Computed values

compound  case  functional  remark  result
4H-silicon carbide  Br_C, 4H, hexagonal carbon site, +3 charge state, defect density 1e20 cm⁻³, electron-phonon scattering neglected  PBEsol (partly with r2SCAN force constants) + T-matrix and Boltzmann transport  the same calculation in r2SCAN missed its lab check on dopants that give free carriers; the defect's scattering is probably a little low; from a small supercell, whose images affect the defect strongly  avg. phonon-defect scattering rate (ΔIFC only, f = 2 THz) 0.15 ns⁻¹; avg. phonon-defect scattering rate (ΔIFC only, f = 3 THz) 0.82 ns⁻¹; avg. phonon-defect scattering rate (ΔIFC only, f = 4 THz) 3.0 ns⁻¹; avg. phonon-defect scattering rate (ΔIFC only, f = 6 THz) 46 ns⁻¹; avg. phonon-defect scattering rate (ΔIFC only, f = 8 THz) 150 ns⁻¹; avg. phonon-defect scattering rate (ΔIFC only, f = 12 THz) 86 ns⁻¹
zinc blende gallium phosphide  Cu_i, +1 charge state, 1 × 10²⁰ defects per cm³, excluding phonon scattering by free carriers  HSE06 (partly with r2SCAN force constants) + T-matrix and Boltzmann transport  the same calculation in r2SCAN missed its lab check on dopants that give free carriers; the defect's scattering is probably a little low  avg. phonon-defect scattering rate (ΔIFC only, f = 0.5 THz) 0.0026 ns⁻¹; avg. phonon-defect scattering rate (ΔIFC only, f = 1 THz) 0.055 ns⁻¹; avg. phonon-defect scattering rate (ΔIFC only, f = 1.5 THz) 0.45 ns⁻¹; avg. phonon-defect scattering rate (ΔIFC only, f = 2 THz) 3.2 ns⁻¹; avg. phonon-defect scattering rate (ΔIFC only, f = 3 THz) 28 ns⁻¹